Simulation summary

compound	system	theory	trap level Et − Ev (+1/0) [eV]	donor ionization energy (+1/0) [eV]	observed
chalcopyrite-type ZnSiP2	Al_Zn	HSE06	1.95	0.04	ZnSiP2 (I-42d): defect level below the conduction band = 0.041 eV (for Al, donor, conductivity and Hall effect)